Q: What does optB88-vdW give for a neutral Zr-site vacancy in a sheet of ZrF₄ (zirconium(IV) fluoride) (40-atom cell, Zr-rich) (remark: doubtful: it includes the strain energy of another functional's geometry)?
A: The ΔEf is 21.80 eV.

Q: What does r2SCAN meta-GGA give for a neutral Mg-site vacancy (next to 10 Mg and 2 Zn) in Mg₁₄ZnSi (space group No. 187) (32-atom cell)?
A: The average outward displacement of the defect's nearest neighbors is -0.058 Å and the maximum atomic displacement in the host lattice is 0.222 Å.

Task: estimate the DFT (PBEsol) result for a neutral La-site vacancy (20-fold site) in Mg₂La₃Al₇ (space group No. 166) (48-atom cell, from the pure elements).
Answer: ΔEf 2.25 eV

Q: What does r2SCAN meta-GGA give for the (100) face of YCo₂BGe (space group No. 107) (5.6 Å film)?
A: The electron work function is 4.15 eV.

Q: What does SOGGA give for a Zr-on-Ti substitution in TiCuSn₄ (space group No. 124) (1 in 4) (remark: doubtful: it includes the strain energy of another functional's geometry)?
A: The ΔE_sub is 0.08 eV.

Q: What does DFT-LDA give for the (10-11) surface of AlB2 (space group P6/mmm) (6.1 Å film) (remark: doubtful: it includes the strain energy of another functional's geometry)?
A: The γ_surf is 2.02 J/m².

Q: What does r2SCAN meta-GGA give for Zn substituting for Co (9-fold site) in HfCoAl (space group P31m) (1 in 9)?
A: The ΔE_sub is 0.13 eV.

Q: What does DFT (PBEsol) give for a Ca-on-Ba substitution in Ba₂ZnSn (space group No. 225) (1 in 16)?
A: The ΔE_sub is -0.02 eV.

Task: estimate the DFT (PBEsol) result for a S-on-O substitution (site 1 of 3) in gamma-trititanium pentaoxide (1 in 20).
Answer: DOS near EF (about ±0.4 eV) 0.696 states/eV per atom

Q: What does PET-OMat-S (machine-learned potential) give for a neutral In vacancy (site 3 of 3) in In5As2Sb3 (space group C2/m) (30-atom cell, from the pure elements)?
A: The ΔEf is 0.37 eV.

Q: What does r2SCAN meta-GGA give for La₂PdNiCu (space group No. 11)?
A: The shortest interatomic distance d_min is 2.524 Å.

Task: estimate the EAM (force field) result for Fe₄Pd₄Ni (space group No. 139).
Answer: lowest optical phonon frequency at Γ (imaginary shown as negative) 100.4 cm⁻¹

Q: What does HSE12s give for Zr₄GaSnN₂ (space group No. 187)?
A: The DOS near EF (about ±0.4 eV) is 0.340 states/eV per atom.

Q: What does HSE06 hybrid DFT give for the neutral H interstitial in Sr₆ZnIn (space group No. 12) (32-atom cell) (remark: doubtful: the average over energy may be far from the value at the Fermi level itself, and can even change the other way)?
A: The DOS near EF (about ±0.4 eV) is 0.699 states/eV per atom.

Q: What does PET-MAD-S 1.6 (machine-learned potential) give for Nb₃N₂ (space group No. 167)?
A: The C44 is 139.7 GPa, the Voigt-Reuss-Hill Poisson ratio ν_VRH is 0.290, the polycrystalline P-wave velocity is 6.769 km/s, the transverse sound velocity vt of the polycrystalline aggregate is 3.682 km/s and the θD from the mean sound velocity is 526.9 K.

Q: What does DFT (PBEsol) give for a neutral Ni antisite on the In site (site 1 of 2) in NiIn₂Te₄ (space group No. 82) (35-atom cell, from the pure elements)?
A: The ΔEf is 0.66 eV.

Task: estimate the HISS result for a thin film exposing the (100) face of ZrPd₂Al₅ (about 10 Å thick (on the ordered crystal's own axes), with Ga for the outermost Al).
Answer: computed energy band gap 0.00 eV

Task: estimate the HSE06 hybrid DFT result for the (110) face of HfCoNiGa (space group No. 216) (8.5 Å film).
Answer: computed energy band gap 0.00 eV

Q: What does r²SCAN+SOC give for BaNbNiAs₂ (space group No. 119)?
A: The DOS near EF (about ±0.4 eV) is 0.658 states/eV per atom.

Q: What does r2SCAN meta-GGA give for a Ti-on-Sc substitution in a sheet of ScPS₄ (scandium thiophosphate) (1 in 6)?
A: The ΔE_sub is 1.77 eV.

Task: estimate the SevenNet-l3i5 (machine-learned potential) result for K3Ba6BiSb2O3 (space group C2/m).
Answer: transverse sound velocity vt of the polycrystalline aggregate 1.802 km/s and θD from the mean sound velocity 189.1 K

Q: What does r2SCAN meta-GGA give for Sr₂NiBiO₆ (space group No. 139)?
A: The volume is 12.8 Å³ per atom.

Task: estimate the r2SCAN meta-GGA result for the (100) surface of CaRhSiN (space group P4/nmm) (3.9 Å film).
Answer: average nearest-neighbour interatomic distance 1.987 Å, slab thickness d between the centres of the outermost atoms 1.993 Å and shortest interatomic distance d_min 1.673 Å

Q: What does PET-OMat-S (machine-learned potential) give for a B-on-C substitution (site 2 of 3) in Zr₇C₃N₄ (space group No. 8) (1 in 9)?
A: The ΔE_sub is 0.95 eV.